Computed values

* cubic Zr7Mg (space group Fm-3m): r2SCAN intraband plasma frequency 3.84 eV, rms electron group velocity at EF 2.77 ×10⁵ m/s, product of resistivity and mean free path 10.2 ×10⁻¹⁶ Ω m²
* tetragonal Pb3Mg5K2 (space group I4/mmm): r2SCAN intraband plasma frequency 1.82 eV, rms electron group velocity at EF 3.23 ×10⁵ m/s, product of resistivity and mean free path 52.8 ×10⁻¹⁶ Ω m², lowest plasma frequency ωp 0.45 eV, max. plasma freq. 2.21 eV, resistivity × MFP along the best axis 36.3 ×10⁻¹⁶ Ω m²
* orthorhombic PtPd2B (space group Pmmn): r2SCAN intraband plasma frequency 5.67 eV, rms electron group velocity at EF 6.69 ×10⁵ m/s, product of resistivity and mean free path 11.0 ×10⁻¹⁶ Ω m², lowest plasma frequency ωp 4.90 eV, max. plasma freq. 6.32 eV, resistivity × MFP along the best axis 9.57 ×10⁻¹⁶ Ω m²
* CaY6Te8 (space group Fm-3m): r²SCAN+rVV10 intraband plasma frequency 3.92 eV, rms electron group velocity at EF 7.46 ×10⁵ m/s, product of resistivity and mean free path 25.1 ×10⁻¹⁶ Ω m²